r2SCAN predicts that NH2-decorated Ge dangling bond with three Ge back-bonds near the GeO2/Ge(001) interface (1.4 Å into the Ge from interface 2) (remark: one site in one model; the site was built around H, so may be tight; a lower structure may be missing; the passivant also bonds to other atoms; its depth differs with its charge; not checked against measurements) has an energy of the passivation reaction with N2 and H2 molecules as atom reservoirs, Fermi level at the mid-gap of Ge, exothermic < 0 of -1.29 eV and an E(products) − E(reactants) for passivation by NH3 yielding 1/2 H2, with εF at germanium midgap of -0.30 eV.

HSE06 gives a NH-decorated O vacancy near the interface of amorphous SiO2 on a β-Ga2O3(-201) substrate (1.0 Å into the β-Ga2O3 from interface 1) (remark: one site in one model; the passivant doesn't stay bonded at the defect; not checked against measurements) a passivation reaction energy (negative if exothermic) exchanging atoms with N2 molecules and H2 molecules (Fermi level at mid-gap of β-Ga2O3) of -0.71 eV and a passivation reaction energy (negative if exothermic) from NH3, releasing H2 (Fermi level at mid-gap of β-Ga2O3) of 0.40 eV.

HISS gives a Ge dangling bond (backed by two Si and one Ge) with added NH2 near the interface of SiO2 on relaxed Si0.25Ge0.75(001) (1.4 Å into the Si0.25Ge0.75 from interface 1) (remark: one site in one model; the site was built around H, so may be tight; a lower structure may be missing; the passivant also bonds to other atoms; its depth differs with its charge; not checked against measurements) a passivation reaction energy (negative if exothermic) exchanging atoms with N2 molecules and H2 molecules at a Fermi level at mid-gap of Si0.25Ge0.75 of -1.40 eV and a passivation ΔE (exothermic negative) for reaction with NH3 giving off 1/2 H2, Fermi level at gap center of Si0.25Ge0.75 of -0.17 eV.

r2SCAN+rVV10 gives an O vacancy complexed with NH near the amorphous HfO2/monolayer WS2 interface (1.1 Å into the amorphous HfO2 from interface 1) (remark: one site in one model; the defect moves or rebonds away from this site; a lower structure may be missing; not checked against measurements) a passivation reaction energy (negative if exothermic) exchanging atoms with N2 molecules and H2 molecules (Fermi level at mid-gap of monolayer WS2) of 0.43 eV and a passivation reaction energy (negative if exothermic) from NH3, releasing H2 (Fermi level at mid-gap of monolayer WS2) of 1.42 eV.